Simulation summary

When AuO2 (Pnnm) is calculated with r2SCAN, the density is 9.01 g/cm³ and the cohesive energy is 2.84 eV/atom.
When Rb6MnInO6 (P2/m) is calculated with r2SCAN+U, the density is 4.18 g/cm³ and the energy above competing phases is 64 meV/atom.
When TlBa6Zr6SbO21 (R-3) is calculated with r2SCAN, the density is 6.60 g/cm³, the energy above competing phases is -2 meV/atom and the cohesive energy is 6.45 eV/atom.
We ran r2SCAN+rVV10 on Ti2N2BrF (P4mm) and found that its density is 3.49 g/cm³ and its cohesive energy is 5.66 eV/atom.
We ran r2SCAN on ZnNi(BO3)2 (R-3) and found that its density is 4.71 g/cm³, its energy above competing phases is 75 meV/atom and its cohesive energy is 5.40 eV/atom.
When cubic Al<sub>2</sub>InS<sub>4</sub> (#227) is calculated with r2SCAN, the density is 3.46 g/cm³, the energy above competing phases is 166 meV/atom, the cohesive energy is 3.99 eV/atom and the states at Fermi level is 0.31 per eV per atom.
We ran r2SCAN+rVV10 on hexagonal SnNaP (#186) and found that its density is 3.80 g/cm³, its energy above competing phases is -40 meV/atom and its cohesive energy is 3.11 eV/atom.
We ran r2SCAN on monoclinic Ni<sub>3</sub>Ge<sub>4</sub> (#12) and found that its density is 7.88 g/cm³, its energy above competing phases is 37 meV/atom, its cohesive energy is 4.40 eV/atom and its states at Fermi level is 0.41 per eV per atom.
We ran r2SCAN on cubic FeCo<sub>2</sub>Si (#225) and found that its density is 7.65 g/cm³, its energy above competing phases is -44 meV/atom, its cohesive energy is 5.10 eV/atom and its states at Fermi level is 0.17 per eV per atom.
We ran r2SCAN on rhombohedral Mn<sub>20</sub>TiSi<sub>7</sub> (#148) and found that its density is 7.02 g/cm³, its energy above competing phases is 68 meV/atom, its cohesive energy is 3.89 eV/atom and its states at Fermi level is 0.38 per eV per atom.
We ran r2SCAN on tetragonal Sn<sub>2</sub>InLi (#123) and found that its density is 6.20 g/cm³, its energy above competing phases is 118 meV/atom, its cohesive energy is 2.73 eV/atom and its states at Fermi level is 0.41 per eV per atom.
We ran r2SCAN+D4 on trigonal Bi<sub>6</sub>PoTe<sub>2</sub> (#164) and found that its density is 9.08 g/cm³ and its energy above competing phases is 82 meV/atom.
When Al4W (Cm) is measured, the density is 6.04 g/cm³ (X-ray). When monoclinic Al<sub>4</sub>W (#8) is calculated with r2SCAN, the density is 6.12 g/cm³, the energy above competing phases is 34 meV/atom, the cohesive energy is 4.62 eV/atom and the states at Fermi level is 0.33 per eV per atom.
When spinel LiTi2O4 (Fd-3m) is calculated with r2SCAN, the density is 3.73 g/cm³, the energy above competing phases is -16 meV/atom and the states at Fermi level is 0.27 per eV per atom.
We ran r2SCAN on tetragonal WAl<sub>5</sub>GaBa<sub>4</sub>O<sub>16</sub> (#119) and found that its density is 4.32 g/cm³, its energy above competing phases is 16 meV/atom and its cohesive energy is 6.14 eV/atom.
When tetragonal perovskite SnTiO<sub>3</sub> is calculated with r2SCAN, the density is 5.37 g/cm³, the energy above competing phases is 94 meV/atom and the cohesive energy is 5.76 eV/atom.
When tetragonal Ca<sub>2</sub>LiN<sub>8</sub> (#123) is calculated with r2SCAN, the density is 2.42 g/cm³, the energy above competing phases is 47 meV/atom, the cohesive energy is 4.39 eV/atom and the states at Fermi level is 0.48 per eV per atom.
We ran r2SCAN+rVV10 on trigonal Ga<sub>2</sub>AsTe (#164) and found that its density is 5.36 g/cm³, its energy above competing phases is 35 meV/atom and its cohesive energy is 3.30 eV/atom.
When tetragonal AlIr<sub>4</sub>Sc<sub>3</sub> (#123) is calculated with PBEsol, the density is 12.50 g/cm³, the energy above competing phases is 17 meV/atom and the states at Fermi level is 0.12 per eV per atom.
When EuPd3Se4 (Pm-3n) is calculated with r2SCAN, the density is 7.51 g/cm³, the energy above competing phases is -1 meV/atom, the cohesive energy is 3.95 eV/atom and the states at Fermi level is 0.65 per eV per atom.
When orthorhombic ScMn<sub>3</sub>O<sub>6</sub> (#73) is calculated with r2SCAN, the density is 4.70 g/cm³, the energy above competing phases is 32 meV/atom and the cohesive energy is 5.58 eV/atom.
When orthorhombic MoV<sub>5</sub>Ge<sub>2</sub> (#38) is calculated with r2SCAN, the density is 7.43 g/cm³, the energy above competing phases is 74 meV/atom, the cohesive energy is 4.88 eV/atom and the states at Fermi level is 0.54 per eV per atom.
When Ho2Sc3Se2S4 (C2/m) is calculated with revTPSS, the density is 5.40 g/cm³ and the states at Fermi level is 0.43 per eV per atom.
When monoclinic BeYSiN<sub>3</sub> (#9) is calculated with r2SCAN, the density is 4.08 g/cm³, the energy above competing phases is 85 meV/atom and the cohesive energy is 5.99 eV/atom.